Simulation summary

Co on Si's site in 3C-SiC (space group F-43m) (charge +1, no free-carrier scattering, 1e20 defects/cm³) was studied in PBEsol (partly with r²SCAN force constants) + T-matrix and Boltzmann transport (remark: the same calculation in r2SCAN missed its lab check on dopants that give free carriers; the defect's scattering is probably a little low; may not be converged in the phonon mesh; from a small supercell, whose images affect the defect strongly), where its lattice thermal conductivity at 300 K (with only the defect's force-constant change) equals 355 W/(m K).